Simulation summary

gas-phase dissociative electron attachment e⁻ + tBu-amd → CH3C(N)NC(CH3)3 + tBu⁻, parent molecule: the neutral radical of the N,N'-di-tert-butylacetamidinato ligand by ωB97M-V//ωB97X-D3(BJ) (remark: not checked against measurements) => thermochemical threshold energy at 0 K 2.98 eV